Computed values

| Crystal | System | Functional | Remark | Result |
|---|---|---|---|---|
| P42/nmc-phase HfO2 whose cation sites are 6.25% Gd and whose O sites are 1.56% vacant, the vacancies compensating the dopant | polar-phase (001) in-plane lattice, ε∥ = -3%, this phase in its lowest-energy epitaxial orientation, single quasirandom Hf30Gd2O63 supercell | PBEsol | not checked against measurements | smallest pseudocubic lattice constant 4.885 angstrom; intermediate edge length of the pseudocubic cell 5.090 angstrom; longest pseudocubic lattice constant 5.203 angstrom |
| organosilicate glass (SiCOH) with one methyl group to three Si (modelled as Si30C10O55H30) | reaction Si-O + HCl → Si-Cl + H-O of one molecule with one Si-O bond, at the bond with the lowest transition state found | PBE0-D3(BJ) on r2SCAN+rVV10 geometries | barely checked against measurements; the glass is a bond-switching model; probably about 0.2 eV too low, to judge by coupled cluster on molecules | transition-state energy above the molecule's lowest state beside the bond 1.20 eV |
| Sc-doped monoclinic Hf0.5Zr0.5O2 (P21/c) with Sc on 6.25% of cation sites and charge-compensating vacancies on 1.56% of O sites | polar-phase (111) in-plane lattice, ε∥ = 0%, this phase in its lowest-energy epitaxial orientation, single quasirandom Hf15Zr15Sc2O63 supercell | r2SCAN | not checked against measurements; the monoclinic phase is strongly distorted | smallest pseudocubic lattice constant 5.081 angstrom; intermediate edge length of the pseudocubic cell 5.190 angstrom; longest pseudocubic lattice constant 5.403 angstrom |
| the reaction cyclo[C(C)CHCHCHCHCH]* → CHCHCHCHCHCC* on Mo(110) | - | RPBE//rev-vdW-DF2 | not checked against measurements | reaction energy with each species adsorbed separately -0.33 eV |
| dissociation of cyclo[C(CH2CH3)(SiH2)CHCHCHCH]* into cyclo[C(CH2CH3)(SiH)CHCHCHCH]* and H* on the Si-terminated IrSi(011) surface (axes b < a < c) | - | rev-vdW-DF2 | not checked against measurements | reaction energy with each species adsorbed separately -0.07 eV |
| reaction in water of the OH⁻ anion with the silicon nitride model compound Si(NH2)2(OH)-N(SiH3)2 to break the Si–N bond | 3 additional explicit water molecules, 1 M etchant, associative mechanism | ωB97M-V/SMD//B3LYP-D4 | this method missed its lab check; the change with temperature is unreliable; ωB97M-V's Si-N barriers are far below those from measured etch rates | Gibbs energy of activation at 80 °C taken as the largest increase from the reactants or any preceding minimum 62.4 kJ mol⁻¹; log10 of the pseudo-first-order Eyring rate constant per bond in s⁻¹ at 80 °C and 1 mol/L etchant 3.6 |
| amorphous mixed oxide of indium, gallium and zinc in the atomic proportions 1:3:2 | O atom (neighbours Ga at 1.82 Å (which has 4 O), Zn at 1.97 Å (4 O), In at 2.09 Å (5 O)), quenched structure 2, no defects, broadening of 1 eV, energy axis shifted so the ZnO peak matches experiment | r2SCAN with half a core hole | such values missed their lab check; a learned potential made the glass | X-ray absorption onset E_onset at the O K edge (0.25 Mb criterion) 531.99 eV; O K-edge absorption centroid position in the 528–548 eV window 539.04 eV; oxygen K-edge absorption peak energy (1st of 3 peaks) 536.2 eV; hν at the 2nd of 3 O K-edge absorption maxima 538.8 eV; hν at O K-edge XAS peak 3 of 3 545.5 eV |
| clean Ru(0001) | reaction Ru(dmbd)(CO)3 → C9H9O3Ru* + H* (by C-H scission; Ru(dmbd)(CO)3 = tricarbonyl(2,3-dimethylbutadiene)ruthenium) at a full inhibitor layer of ethanol (bound by EtOH → C2H5O* + ½ H2; 5.7 per nm²), at a gas pressure of 10 Pa, in a 1.57 nm² simulation cell | transition-state theory on r2SCAN+rVV10 | not checked against measurements; an unconfirmed saddle; the inhibitors move aside, over an unknown barrier; with estimated vibrations | log10(ν / s⁻¹) of the reaction out of the adsorbed state at 250 °C 11.7; log k (base 10, k in s⁻¹) for the surface reaction from the adsorbed state at 250 °C -5.8 |